First-principles data

| Compound | Space group | System | Method | Remark | Result |
|---|---|---|---|---|---|
| SiHCH<sub>3</sub> on the Co/Si-terminated (100) surface of CoSi | - | - | r²SCAN+rVV10//rev-vdW-DF2 | the same calculation in rev-vdW-DF2 missed its lab check; some starts fell apart, so it may be short-lived; the slab's lower magnetic state isn't used | formation energy relative to CH<sub>4</sub>(g), SiH<sub>4</sub>(g) and H<sub>2</sub>(g) -1.08 eV |
| reaction Ru(EtCp)2* + O* → Ru(EtCp)* + cyclo[C(CH2CH3)(O)CHCHCHCH]* on Ru(0001) precovered with 5.0 O per nm² | - | 1.59 nm² surface supercell | r²SCAN+rVV10//rev-vdW-DF2 | the same calculation in rev-vdW-DF2 missed its lab check on clean surfaces' barriers; the clean surface's value is doubtful; DFT didn't follow the whole path; the clean surface's cell may differ in width; it binds differently on the clean surface | coverage-induced shift of the transition-state energy from its clean-surface value, both relative to the gas phase 1.68 eV |
| gas-phase reaction SiF3(NMe2) → SiHF3 + MeN=CH2 | - | - | PBE0-D3(BJ) | not checked against measurements | heat of reaction at 298 K (ΔH, negative if exothermic) 178.3 kJ/mol; entropy of reaction at 298 K and 1 bar 159 J/(mol K) |
| the gas-phase reaction TiF2(OH)2 → TiF2(OH) + OH | - | - | PBE0-D3(BJ) | - | Ti-O internuclear distance to the outgoing ligand in the undissociated reactant 1.781 Å; cumulative Wiberg-Mayer bond order of the leaving ligand to the remaining fragment 1.04; relaxed force constant of the bond that breaks 387 N/m; QTAIM charge of the leaving ligand in the reactant -0.56 e; electronic dissociation energy with fragments kept at their geometries in the reactant 474 kJ/mol |
| interstitial H in amorphous In-Ga oxide (In:Ga = 1:2) | - | charge -1, with H bonded to Ga at 1.55 Å, and 2.55 Å from the nearest O | r²SCAN | a learned potential made the glass; this method's wavenumbers just missed their lab check | highest hydrogen mode frequency, harmonic 1965 1/cm; QTAIM charge of H -0.38 e |
| Sn-doped rutile TiO<sub>2</sub> (1 Sn replacing Ti in 8 formula units) | - | fully strained epitaxial (110) film on SnO<sub>2</sub>, monoclinic Cm phase, ideal rutile axes, a ≤ b | r²SCAN+rVV10 | this method missed its lab check; the cell is polar, so this may be a frozen ferroelectric's response; r2SCAN+rVV10 missed a lab check of how strain shifts anatase's soft mode; undoped rutile TiO2 comes out much too soft | a-axis soft-mode frequency 197 1/cm; ω<sub>soft</sub> (E ∥ b) 197 1/cm; c-axis soft-mode frequency 134 1/cm; ratio of the soft-mode dielectric strength to the ionic permittivity along a 0.23; relative weight of the soft mode in the phonon part of the permittivity (E ∥ b) 0.23; soft-mode fraction of the ionic dielectric constant along c 0.30 |
| NiSi | Pnma | S incorporated on the Ni sublattice (SNi) | r²SCAN + defect scattering theory | not checked against measurements | isotropic average of the dilute-limit defect resistivity per at.% 29.2 μΩ cm per at.%; dρ_0,a/dc (c → 0) 22.2 μΩ cm per at.%; Δρ<sub>0</sub>,b/c in the dilute limit 25.7 μΩ cm per at.%; out-of-plane (c-axis) residual resistivity per at.%, dilute limit 39.5 μΩ cm per at.% |
| isolated neutral Ge–Au atom pair | - | vs. E<sub>cm</sub>, classical scattering on the repulsive part of V(r), lowest state found | scalar-relativistic Hartree-Fock | not checked against measurements | elastic momentum-transfer cross section Q<sub>m</sub> at 100 eV 4.79 Å²; elastic momentum-transfer cross section Q<sub>m</sub> at 300 eV 3.13 Å²; elastic momentum-transfer cross section Q<sub>m</sub> at 1000 eV 1.76 Å²; elastic momentum-transfer cross section Q<sub>m</sub> at 3000 eV 0.978 Å² |
| the gas-phase oxidative addition Ni(PF3)3 + HI → NiHI(PF3)3 | - | - | r²SCAN-D4//ωB97X-D3(BJ) | the same calculation in ωB97M-V missed its lab check on transition metals' reaction enthalpies; the path may end in a higher isomer of the product | heat of reaction ΔH at 298 K -94.2 kJ/mol |
| MoF<sub>6</sub> + TiCl<sub>4</sub> → MoClF<sub>5</sub> + TiCl<sub>3</sub>F ligand-exchange transition state in the gas phase | - | spin multiplicity 1, reaction step 1/2 | ωB97X-V | - | imag. freq. (abs. value) 63 1/cm; net charge of the first reactant fragment from Hirshfeld population analysis 0.03 e |
| amorphous In-Ga-Zn-O (In:Ga:Zn = 2:1:1) | - | In atom (bonded to 5 O and 1 H; to 5 O without the defect; 1.88 Å from the defect) at interstitial H (charge -1; as H on metal; nearest metals In at 1.8 Å, In at 1.9 Å, Ga at 2.8 Å, In at 3.4 Å and Ga at 3.5 Å) | HSE06 on r²SCAN geometries | such values missed their lab check, which had only other elements; a learned potential made the glass; usually not the lowest form at this charge | QCC C_Q for In-115 61 MHz |
| perovskite SrTiO3 with 1 Ba for Sr in 4 formula units | - | stress-free, space group Pm | PBEsol | not checked against measurements; a lower form of the perovskite cell exists | lowest Γ-point optical phonon frequency (20-atom cell, no LO-TO splitting) 35 1/cm; highest Γ-point optical phonon frequency (20-atom cell, without LO-TO splitting) 814 1/cm |
| gas-phase reaction MoO2Br2 + cyclo[OSiH2OSiH2] → MoO2(OSiH2OSiH2Br)Br | - | second reactant: a molecular model of a siloxane ring of two Si; surface modeled: silica | PW6B95-D3(BJ)//ωB97X-D3(BJ) | not checked against measurements | activation enthalpy ΔH‡ at 298 K for the singlet pathway from isolated reactants -5.7 kJ/mol |
| OH-terminated amorphous HfO<sub>2</sub> (6.7 OH nm⁻²) | - | thiophene adsorbed, 1.19 nm² surface unit cell, gas-phase pressure of 10 Pa | transition-state theory on ωB97M-V//r²SCAN+rVV10 | not checked against measurements; one patch of a glass that a learned potential made | log10 of the equilibrium fractional coverage by the intact molecule at 250 °C, ignoring reactions -4.2 |
| gadolinium-doped ZrO<sub>2</sub> in the polar Pca2_1 phase, Gd on 18.8% of cation sites with compensating V_O on 4.69% of O sites | - | zero external stress, random alloy modelled by one Zr<sub>26</sub>Gd<sub>6</sub>O<sub>61</sub> SQS | LDA | not checked against measurements; the polar phase is strongly distorted; a more distorted form of the stress-free polar phase is lower | a-axis lattice constant 5.187 Å; b lattice parameter 5.095 Å; lattice constant c 5.124 Å |
| wurtzite GaN containing 16.7 at.% gadolinium relative to total cations | - | film orientation (0001), biaxial strain -2%, one Ga<sub>40</sub>Gd<sub>8</sub>N<sub>48</sub> SQS, switching path: uniform, via layered hexagonal | r²SCAN+rVV10 | this method missed its lab check; real films switch at far lower fields | intrinsic coercive field for forward switching, from the steepest slope of the energy path 46.8 MV/cm; intrinsic switching field from the maximum slope of the energy path, backward 44.2 MV/cm |